substrate-free ZrO2 film 6 cation layers thick, cut parallel to the (-111) plane of the monoclinic P21/c crystal, clean, 1 Nb in place of Zr plus 1 N in place of O per 44 Å² surface cell, dopants in the second cation layer by r2SCAN on r2SCAN+rVV10 geometries (remark: not checked against measurements) -> Nb substitution energy, monoclinic NbON consumed and monoclinic ZrO2 produced 0.383 eV per Nb, vacuum-level offset of the doped film minus that of the undoped film (dopant-side face relative to the opposite face) 0.13 eV